Compound & Symmetry & Theory & Elastic tensor component C$_{11}$ [GPa] & Elastic tensor component C$_{12}$ [GPa] & Elastic tensor component C$_{13}$ [GPa] & Elastic tensor component C$_{22}$ [GPa] & Elastic tensor component C$_{23}$ [GPa] & Elastic tensor component C$_{33}$ [GPa] \\
\hline
AgMgSr & No. 62 & r2SCAN & 56.8 & 27.8 & 21.1 & 49.9 & 31.9 & 45.5 \\